First-principles data

Formula, Symmetry, System, Theory, Remark, Result
O7Si2Y2, P21/m, electrons, HSE06+SOC, -, Seebeck coefficient at 600 K and a carrier concentration of 1e+18 cm⁻³ -523 μV K⁻¹; Seebeck coefficient at 600 K and a carrier concentration of 1e+19 cm⁻³ -326 μV K⁻¹; Seebeck coefficient at 600 K and a carrier concentration of 1e+20 cm⁻³ -147 μV K⁻¹; Seebeck coefficient at 600 K and a carrier concentration of 1e+21 cm⁻³ -47 μV K⁻¹
melilite-type Ba2MgO7Si2, -, electrons, r2SCAN+SOC, -, Seebeck coefficient at 600 K and a carrier concentration of 1e+18 cm⁻³ -491 μV K⁻¹; Seebeck coefficient at 600 K and a carrier concentration of 1e+19 cm⁻³ -295 μV K⁻¹; Seebeck coefficient at 600 K and a carrier concentration of 1e+20 cm⁻³ -123 μV K⁻¹
Cu2HgSSe3Sn, Cm, electrons, r2SCAN+SOC, "The undoped crystal's own electrons and holes change the coefficient by 10 μV/K or more up to 10¹⁸ per cm³ at 300 K, up to 10¹⁹ at 600 K and up to 10²⁰ at 900 K, and the second set's often at heavier doping and lower temperature too. Those values hang on the gap, and on giving electrons and holes the same relaxation time. r2SCAN can close a real gap. HSE06 gives these bands a gap of 0.40 eV", Seebeck coefficient at 600 K and a carrier concentration of 1e+18 cm⁻³ -57 μV K⁻¹; Seebeck coefficient at 600 K and a carrier concentration of 1e+19 cm⁻³ -88 μV K⁻¹; Seebeck coefficient at 600 K and a carrier concentration of 1e+20 cm⁻³ -99 μV K⁻¹
GeO4Pd, C2/m, electrons, HSE06+SOC, -, Seebeck coefficient at 600 K and a carrier concentration of 1e+18 cm⁻³ -679 μV K⁻¹; Seebeck coefficient at 600 K and a carrier concentration of 1e+19 cm⁻³ -480 μV K⁻¹; Seebeck coefficient at 600 K and a carrier concentration of 1e+20 cm⁻³ -284 μV K⁻¹; Seebeck coefficient at 600 K and a carrier concentration of 1e+21 cm⁻³ -116 μV K⁻¹
DyInMg, P-62m, electrons, r2SCAN+SOC, "The undoped crystal's own electrons and holes change the coefficient by 10 μV/K or more up to 10²¹ per cm³ at 300 K, up to 10²¹ at 600 K and up to 10²¹ at 900 K, and the second set's often at heavier doping and lower temperature too. Those values hang on the overlap, and on giving electrons and holes the same relaxation time. r2SCAN can close a real gap. In the DFT code and without spin-orbit coupling, HSE06 gives these bands no gap", Seebeck coefficient at 600 K and a carrier concentration of 1e+18 cm⁻³ -27 μV K⁻¹; Seebeck coefficient at 600 K and a carrier concentration of 1e+19 cm⁻³ -27 μV K⁻¹; Seebeck coefficient at 600 K and a carrier concentration of 1e+20 cm⁻³ -28 μV K⁻¹; Seebeck coefficient at 600 K and a carrier concentration of 1e+21 cm⁻³ -32 μV K⁻¹
HfAuGa, P-6m2, electrons, r2SCAN+SOC, "The undoped crystal's own electrons and holes change the coefficient by 10 μV/K or more up to 10²¹ per cm³ at 300 K, up to 10²¹ at 600 K and up to 10²¹ at 900 K, and the second set's often at heavier doping and lower temperature too. Those values hang on the overlap, and on giving electrons and holes the same relaxation time. HSE06 gives these bands no gap", Seebeck coefficient at 600 K and a carrier concentration of 1e+18 cm⁻³ -17 μV K⁻¹; Seebeck coefficient at 600 K and a carrier concentration of 1e+19 cm⁻³ -18 μV K⁻¹; Seebeck coefficient at 600 K and a carrier concentration of 1e+20 cm⁻³ -18 μV K⁻¹; Seebeck coefficient at 600 K and a carrier concentration of 1e+21 cm⁻³ -21 μV K⁻¹
B1 AgBr, -, electrons, r2SCAN+SOC, -, Seebeck coefficient at 600 K and a carrier concentration of 1e+18 cm⁻³ -388 μV K⁻¹; Seebeck coefficient at 600 K and a carrier concentration of 1e+19 cm⁻³ -199 μV K⁻¹; Seebeck coefficient at 600 K and a carrier concentration of 1e+20 cm⁻³ -63 μV K⁻¹
luzonite-type Ga3InP4, -, electrons, HSE06+SOC, -, Seebeck coefficient at 600 K and a carrier concentration of 1e+18 cm⁻³ -446 μV K⁻¹; Seebeck coefficient at 600 K and a carrier concentration of 1e+19 cm⁻³ -279 μV K⁻¹; Seebeck coefficient at 600 K and a carrier concentration of 1e+20 cm⁻³ -198 μV K⁻¹; Seebeck coefficient at 600 K and a carrier concentration of 1e+21 cm⁻³ -98 μV K⁻¹
AuCdRbS2, Pcca, electrons, r2SCAN+SOC, -, Seebeck coefficient at 600 K and a carrier concentration of 1e+18 cm⁻³ -533 μV K⁻¹; Seebeck coefficient at 600 K and a carrier concentration of 1e+19 cm⁻³ -336 μV K⁻¹; Seebeck coefficient at 600 K and a carrier concentration of 1e+20 cm⁻³ -157 μV K⁻¹; Seebeck coefficient at 600 K and a carrier concentration of 1e+21 cm⁻³ -52 μV K⁻¹
NaMgBO3, C2/c, holes, r2SCAN+SOC, -, Seebeck coefficient at 600 K and a carrier concentration of 1e+18 cm⁻³ 728 μV K⁻¹; Seebeck coefficient at 600 K and a carrier concentration of 1e+19 cm⁻³ 530 μV K⁻¹; Seebeck coefficient at 600 K and a carrier concentration of 1e+20 cm⁻³ 334 μV K⁻¹; Seebeck coefficient at 600 K and a carrier concentration of 1e+21 cm⁻³ 153 μV K⁻¹
chalcopyrite AgGaS2, I-42d, holes, r2SCAN+SOC, -, Seebeck coefficient at 600 K and a carrier concentration of 1e+18 cm⁻³ 716 μV K⁻¹; Seebeck coefficient at 600 K and a carrier concentration of 1e+19 cm⁻³ 519 μV K⁻¹; Seebeck coefficient at 600 K and a carrier concentration of 1e+20 cm⁻³ 327 μV K⁻¹; Seebeck coefficient at 600 K and a carrier concentration of 1e+21 cm⁻³ 158 μV K⁻¹
Li4TaNb3O12, R3, holes, HSE06+SOC, -, Seebeck coefficient at 600 K and a carrier concentration of 1e+18 cm⁻³ 836 μV K⁻¹; Seebeck coefficient at 600 K and a carrier concentration of 1e+19 cm⁻³ 637 μV K⁻¹; Seebeck coefficient at 600 K and a carrier concentration of 1e+20 cm⁻³ 440 μV K⁻¹; Seebeck coefficient at 600 K and a carrier concentration of 1e+21 cm⁻³ 251 μV K⁻¹
Na2TiF6, P321, electrons, HSE06+SOC, "The electrons are so heavy that they may hop rather than move in bands, which the calculation assumes", Seebeck coefficient at 600 K and a carrier concentration of 1e+18 cm⁻³ -859 μV K⁻¹; Seebeck coefficient at 600 K and a carrier concentration of 1e+19 cm⁻³ -660 μV K⁻¹; Seebeck coefficient at 600 K and a carrier concentration of 1e+20 cm⁻³ -462 μV K⁻¹; Seebeck coefficient at 600 K and a carrier concentration of 1e+21 cm⁻³ -264 μV K⁻¹
LiSi3Sr2, Fddd, electrons, r2SCAN+SOC, "The undoped crystal's own electrons and holes change the coefficient by 10 μV/K or more up to 10²⁰ per cm³ at 300 K, up to 10²⁰ at 600 K and up to 10²¹ at 900 K, and the second set's often at heavier doping and lower temperature too. Those values, of which some even have their sign reversed, hang on the gap, and on giving electrons and holes the same relaxation time. r2SCAN usually makes a gap too narrow. HSE06 gives these bands no gap", Seebeck coefficient at 600 K and a carrier concentration of 1e+18 cm⁻³ -22 μV K⁻¹; Seebeck coefficient at 600 K and a carrier concentration of 1e+19 cm⁻³ -27 μV K⁻¹; Seebeck coefficient at 600 K and a carrier concentration of 1e+20 cm⁻³ -79 μV K⁻¹; Seebeck coefficient at 600 K and a carrier concentration of 1e+21 cm⁻³ -117 μV K⁻¹
C5A3 (Al6Ca5O14), -, electrons, HSE06+SOC, -, Seebeck coefficient at 600 K and a carrier concentration of 1e+18 cm⁻³ -477 μV K⁻¹; Seebeck coefficient at 600 K and a carrier concentration of 1e+19 cm⁻³ -282 μV K⁻¹; Seebeck coefficient at 600 K and a carrier concentration of 1e+20 cm⁻³ -113 μV K⁻¹
O5Sc2Sr2, C2/m, electrons, r2SCAN+SOC, -, Seebeck coefficient at 600 K and a carrier concentration of 1e+18 cm⁻³ -641 μV K⁻¹; Seebeck coefficient at 600 K and a carrier concentration of 1e+19 cm⁻³ -443 μV K⁻¹; Seebeck coefficient at 600 K and a carrier concentration of 1e+20 cm⁻³ -251 μV K⁻¹; Seebeck coefficient at 600 K and a carrier concentration of 1e+21 cm⁻³ -105 μV K⁻¹
La3NS3, Pnma, electrons, r2SCAN+SOC, -, Seebeck coefficient at 600 K and a carrier concentration of 1e+18 cm⁻³ -528 μV K⁻¹; Seebeck coefficient at 600 K and a carrier concentration of 1e+19 cm⁻³ -332 μV K⁻¹; Seebeck coefficient at 600 K and a carrier concentration of 1e+20 cm⁻³ -151 μV K⁻¹; Seebeck coefficient at 600 K and a carrier concentration of 1e+21 cm⁻³ -29 μV K⁻¹
Bi2OS2, P4/nmm, electrons, HSE06+SOC, -, Seebeck coefficient at 600 K and a carrier concentration of 1e+18 cm⁻³ -505 μV K⁻¹; Seebeck coefficient at 600 K and a carrier concentration of 1e+19 cm⁻³ -336 μV K⁻¹; Seebeck coefficient at 600 K and a carrier concentration of 1e+20 cm⁻³ -143 μV K⁻¹; Seebeck coefficient at 600 K and a carrier concentration of 1e+21 cm⁻³ -39 μV K⁻¹
O7SnTiY2, Imma, holes, r2SCAN+SOC, -, Seebeck coefficient at 600 K and a carrier concentration of 1e+18 cm⁻³ 769 μV K⁻¹; Seebeck coefficient at 600 K and a carrier concentration of 1e+19 cm⁻³ 571 μV K⁻¹; Seebeck coefficient at 600 K and a carrier concentration of 1e+20 cm⁻³ 378 μV K⁻¹; Seebeck coefficient at 600 K and a carrier concentration of 1e+21 cm⁻³ 204 μV K⁻¹
tetragonal F6KRb2Sc, -, electrons, r2SCAN+SOC, -, Seebeck coefficient at 600 K and a carrier concentration of 1e+18 cm⁻³ -505 μV K⁻¹; Seebeck coefficient at 600 K and a carrier concentration of 1e+19 cm⁻³ -309 μV K⁻¹; Seebeck coefficient at 600 K and a carrier concentration of 1e+20 cm⁻³ -133 μV K⁻¹; Seebeck coefficient at 600 K and a carrier concentration of 1e+21 cm⁻³ -42 μV K⁻¹
MgS2Zn, Cm, electrons, r2SCAN+SOC, -, Seebeck coefficient at 600 K and a carrier concentration of 1e+18 cm⁻³ -403 μV K⁻¹; Seebeck coefficient at 600 K and a carrier concentration of 1e+19 cm⁻³ -213 μV K⁻¹; Seebeck coefficient at 600 K and a carrier concentration of 1e+20 cm⁻³ -71 μV K⁻¹
GaInS3TeZn, P1, holes, r2SCAN+SOC, -, Seebeck coefficient at 600 K and a carrier concentration of 1e+18 cm⁻³ 692 μV K⁻¹; Seebeck coefficient at 600 K and a carrier concentration of 1e+19 cm⁻³ 494 μV K⁻¹; Seebeck coefficient at 600 K and a carrier concentration of 1e+20 cm⁻³ 301 μV K⁻¹; Seebeck coefficient at 600 K and a carrier concentration of 1e+21 cm⁻³ 129 μV K⁻¹
Au2O4Sr, I41/a, holes, r2SCAN+SOC, -, Seebeck coefficient at 600 K and a carrier concentration of 1e+18 cm⁻³ 822 μV K⁻¹; Seebeck coefficient at 600 K and a carrier concentration of 1e+19 cm⁻³ 624 μV K⁻¹; Seebeck coefficient at 600 K and a carrier concentration of 1e+20 cm⁻³ 427 μV K⁻¹; Seebeck coefficient at 600 K and a carrier concentration of 1e+21 cm⁻³ 240 μV K⁻¹
AgAlCaF6, P-31c, holes, r2SCAN+SOC, "The holes are so heavy that they may hop rather than move in bands, which the calculation assumes", Seebeck coefficient at 600 K and a carrier concentration of 1e+18 cm⁻³ 857 μV K⁻¹; Seebeck coefficient at 600 K and a carrier concentration of 1e+19 cm⁻³ 659 μV K⁻¹; Seebeck coefficient at 600 K and a carrier concentration of 1e+20 cm⁻³ 460 μV K⁻¹; Seebeck coefficient at 600 K and a carrier concentration of 1e+21 cm⁻³ 261 μV K⁻¹